Simulation summary

Q: What does optB88-vdW//rev-vdW-DF2 give for Co(CO)₄ adsorbed on CoSi₂(110) exposing both Co and Si atoms (remark: the same calculation in rev-vdW-DF2 missed its lab check on binding energies; a pose with a barely broken bond is lower; some starts fell apart, so it may be short-lived)?
A: The harmonic free energy of adsorption at 10 Pa (200 °C) is -0.28 eV, the harmonic free energy of adsorption at 10 Pa (300 °C) is 0.03 eV and the harmonic free energy of adsorption at 10 Pa (400 °C) is 0.33 eV.

Task: estimate the RPBE//rev-vdW-DF2 result for MoF₃ on Mo(321) (remark: the same calculation in rev-vdW-DF2 missed its lab check on binding energies; some starts fell apart, so it may be short-lived).
Answer: harmonic free energy of adsorption at 10 Pa (200 °C) -2.34 eV, harmonic free energy of adsorption at 10 Pa (300 °C) -2.06 eV and harmonic free energy of adsorption at 10 Pa (400 °C) -1.78 eV

Task: estimate the r²SCAN+rVV10//rev-vdW-DF2 result for a MoOCl surface species on tetragonal MoSi₂(110) with Mo and Si in the outermost layer (remark: the same calculation in rev-vdW-DF2 missed its lab check on binding energies).
Answer: harmonic free energy of adsorption at 10 Pa (200 °C) -3.86 eV, harmonic free energy of adsorption at 10 Pa (300 °C) -3.56 eV and harmonic free energy of adsorption at 10 Pa (400 °C) -3.27 eV

Q: What does rev-vdW-DF2 give for SiH₃CH₃ on Cu(111) (remark: this method missed its lab check on binding energies)?
A: The harmonic free energy of adsorption at 10 Pa (200 °C) is 0.72 eV, the harmonic free energy of adsorption at 10 Pa (300 °C) is 0.95 eV and the harmonic free energy of adsorption at 10 Pa (400 °C) is 1.18 eV.

Q: What does r²SCAN+rVV10//rev-vdW-DF2 give for CH3OH adsorbed on Ru/Si-terminated CsCl-type RuSi(110) (remark: the same calculation in rev-vdW-DF2 missed its lab check on binding energies)?
A: The harmonic free energy of adsorption at 10 Pa (200 °C) is 0.48 eV, the harmonic free energy of adsorption at 10 Pa (300 °C) is 0.71 eV and the harmonic free energy of adsorption at 10 Pa (400 °C) is 0.94 eV.

Q: What does r²SCAN+rVV10//rev-vdW-DF2 give for CH3CHCH2 adsorbed on Al/Ni-terminated NiAl(110) (remark: the same calculation in rev-vdW-DF2 missed its lab check on binding energies)?
A: The harmonic free energy of adsorption at 10 Pa (200 °C) is 0.71 eV, the harmonic free energy of adsorption at 10 Pa (300 °C) is 0.96 eV and the harmonic free energy of adsorption at 10 Pa (400 °C) is 1.21 eV.

Q: What does rev-vdW-DF2 give for CF3CHCHC(CF3)O adsorbed on Al-terminated θ-CuAl2(001) (remark: this method missed its lab check on binding energies)?
A: The harmonic free energy of adsorption at 10 Pa (200 °C) is -1.75 eV, the harmonic free energy of adsorption at 10 Pa (300 °C) is -1.43 eV and the harmonic free energy of adsorption at 10 Pa (400 °C) is -1.11 eV.

Task: estimate the optB88-vdW//rev-vdW-DF2 result for RhCl₃ on Rh(111) (remark: the same calculation in rev-vdW-DF2 missed its lab check on binding energies; some starts fell apart, so it may be short-lived).
Answer: harmonic free energy of adsorption at 10 Pa (200 °C) -3.50 eV, harmonic free energy of adsorption at 10 Pa (300 °C) -3.23 eV and harmonic free energy of adsorption at 10 Pa (400 °C) -2.96 eV

Task: estimate the optB88-vdW//rev-vdW-DF2 result for SiF₄ adsorbed on the (101̄2) facet of NbSi₂ with Si as the terminating layer (remark: the same calculation in rev-vdW-DF2 missed its lab check on binding energies).
Answer: harmonic free energy of adsorption at 10 Pa (200 °C) 0.77 eV, harmonic free energy of adsorption at 10 Pa (300 °C) 0.98 eV and harmonic free energy of adsorption at 10 Pa (400 °C) 1.19 eV

Task: estimate the r²SCAN+rVV10//rev-vdW-DF2 result for CH₃CH₂I on Co(0001) (remark: the same calculation in rev-vdW-DF2 missed its lab check on binding energies).
Answer: harmonic free energy of adsorption at 10 Pa (200 °C) 0.00 eV, harmonic free energy of adsorption at 10 Pa (300 °C) 0.25 eV and harmonic free energy of adsorption at 10 Pa (400 °C) 0.49 eV

Task: estimate the r²SCAN+rVV10//rev-vdW-DF2 result for SiCl₃F on the silicon-terminated PtSi(011) surface, Miller index referred to axes b < a < c (remark: the same calculation in rev-vdW-DF2 missed its lab check on binding energies).
Answer: harmonic free energy of adsorption at 10 Pa (200 °C) 0.79 eV, harmonic free energy of adsorption at 10 Pa (300 °C) 1.02 eV and harmonic free energy of adsorption at 10 Pa (400 °C) 1.26 eV

Task: estimate the optB88-vdW//rev-vdW-DF2 result for Al(CH₃CH(CH₂)CH₃)I2* on Al/Sc-terminated Al₃Sc(111) (remark: the same calculation in rev-vdW-DF2 missed its lab check on binding energies; some starts fell apart, so it may be short-lived).
Answer: harmonic free energy of adsorption at 10 Pa (200 °C) -1.07 eV, harmonic free energy of adsorption at 10 Pa (300 °C) -0.79 eV and harmonic free energy of adsorption at 10 Pa (400 °C) -0.50 eV

Q: What does RPBE//rev-vdW-DF2 give for CH₂CCH₂ adsorbed on the (100) facet of RuAl with Al as the terminating layer (remark: the same calculation in rev-vdW-DF2 missed its lab check on binding energies)?
A: The harmonic free energy of adsorption at 10 Pa (200 °C) is 0.17 eV, the harmonic free energy of adsorption at 10 Pa (300 °C) is 0.44 eV and the harmonic free energy of adsorption at 10 Pa (400 °C) is 0.70 eV.

Task: estimate the RPBE//rev-vdW-DF2 result for SiO adsorbed on the (110) facet of Al₃Ti with Al as the terminating layer (remark: the same calculation in rev-vdW-DF2 missed its lab check on binding energies; some starts fell apart, so it may be short-lived).
Answer: harmonic free energy of adsorption at 10 Pa (200 °C) -0.66 eV, harmonic free energy of adsorption at 10 Pa (300 °C) -0.41 eV and harmonic free energy of adsorption at 10 Pa (400 °C) -0.16 eV

Task: estimate the RPBE//rev-vdW-DF2 result for IrCl(CO)₃ on Ir(111) (remark: the same calculation in rev-vdW-DF2 missed its lab check on binding energies).
Answer: harmonic free energy of adsorption at 10 Pa (200 °C) -0.13 eV, harmonic free energy of adsorption at 10 Pa (300 °C) 0.16 eV and harmonic free energy of adsorption at 10 Pa (400 °C) 0.45 eV

Q: What does optB88-vdW//rev-vdW-DF2 give for SiF₃I adsorbed on NiSi(111) exposing both Ni and Si atoms (remark: the same calculation in rev-vdW-DF2 missed its lab check on binding energies)?
A: The harmonic free energy of adsorption at 10 Pa (200 °C) is 0.75 eV, the harmonic free energy of adsorption at 10 Pa (300 °C) is 0.99 eV and the harmonic free energy of adsorption at 10 Pa (400 °C) is 1.22 eV.

Q: What does RPBE//rev-vdW-DF2 give for HCN/TiSi(210) (Si termination, lattice parameters b < c < a) (remark: the same calculation in rev-vdW-DF2 missed its lab check on binding energies)?
A: The harmonic free energy of adsorption at 10 Pa (200 °C) is 0.32 eV, the harmonic free energy of adsorption at 10 Pa (300 °C) is 0.58 eV and the harmonic free energy of adsorption at 10 Pa (400 °C) is 0.83 eV.

Q: What does RPBE//rev-vdW-DF2 give for WH2Cp2 adsorbed on W(110) (remark: the same calculation in rev-vdW-DF2 missed its lab check on binding energies; some starts fell apart, so it may be short-lived)?
A: The harmonic free energy of adsorption at 10 Pa (200 °C) is -1.54 eV, the harmonic free energy of adsorption at 10 Pa (300 °C) is -1.25 eV and the harmonic free energy of adsorption at 10 Pa (400 °C) is -0.97 eV.

Q: What does rev-vdW-DF2 give for N₂O on Ni(111) (remark: this method missed its lab check on binding energies)?
A: The harmonic free energy of adsorption at 10 Pa (200 °C) is 0.57 eV, the harmonic free energy of adsorption at 10 Pa (300 °C) is 0.82 eV and the harmonic free energy of adsorption at 10 Pa (400 °C) is 1.07 eV.

Q: What does rev-vdW-DF2 give for CpH adsorbed on Ni-terminated δ-Ni2Si(100) (axes b < a < c) (remark: this method missed its lab check on binding energies)?
A: The harmonic free energy of adsorption at 10 Pa (200 °C) is -0.77 eV, the harmonic free energy of adsorption at 10 Pa (300 °C) is -0.50 eV and the harmonic free energy of adsorption at 10 Pa (400 °C) is -0.22 eV.

Q: What does rev-vdW-DF2 give for H2 adsorbed on Si-terminated C54-TiSi2(111) (remark: this method missed its lab check on binding energies)?
A: The harmonic free energy of adsorption at 10 Pa (200 °C) is 0.62 eV, the harmonic free energy of adsorption at 10 Pa (300 °C) is 0.74 eV and the harmonic free energy of adsorption at 10 Pa (400 °C) is 0.87 eV.

Q: What does r²SCAN+rVV10//rev-vdW-DF2 give for Ta(N(CH₃)₂)5 on the Al termination of Al₃Ta(110) (remark: the same calculation in rev-vdW-DF2 missed its lab check on binding energies)?
A: The harmonic free energy of adsorption at 10 Pa (200 °C) is 0.57 eV, the harmonic free energy of adsorption at 10 Pa (300 °C) is 0.86 eV and the harmonic free energy of adsorption at 10 Pa (400 °C) is 1.15 eV.

Task: estimate the rev-vdW-DF2 result for CH3 adsorbed on Si-terminated NiSi2(111) (remark: this method missed its lab check on binding energies).
Answer: harmonic free energy of adsorption at 10 Pa (200 °C) -1.45 eV, harmonic free energy of adsorption at 10 Pa (300 °C) -1.21 eV and harmonic free energy of adsorption at 10 Pa (400 °C) -0.98 eV

Q: What does r²SCAN+rVV10//rev-vdW-DF2 give for Al(CH3CH(CH2)CH3)2F adsorbed on Al/Co-terminated CoAl(110) (remark: the same calculation in rev-vdW-DF2 missed its lab check on binding energies; some starts fell apart, so it may be short-lived; the slab's lower magnetic state isn't used)?
A: The harmonic free energy of adsorption at 10 Pa (200 °C) is -0.78 eV, the harmonic free energy of adsorption at 10 Pa (300 °C) is -0.46 eV and the harmonic free energy of adsorption at 10 Pa (400 °C) is -0.15 eV.